Computed values

Crystal, Space group, System, Method, Remark, Spacing of the Rh-Rh neighbours stretched most by the load at 27.5% strain in tension [Å], Spacing of the Rh-Rh neighbours stretched most by the load at 30% strain in tension [Å], Spacing of the Rh-Rh neighbours stretched most by the load at 32.5% strain in tension [Å], Spacing of the Rh-Rh neighbours stretched most by the load at 35% strain in tension [Å], Spacing of the Rh-Rh neighbours stretched most by the load at 37.5% strain in tension [Å]
Rh, Fm3̄m, "[100] tensile test at a constant confining pressure of 4 GPa, other stresses relaxed, stress and strain measured from the hydrostatically compressed state", r2SCAN, "run without spin, though a magnetic state lies lower at the highest stress; past the first instability in r2SCAN", 2.996, 3.030, 3.066, 3.101, 3.137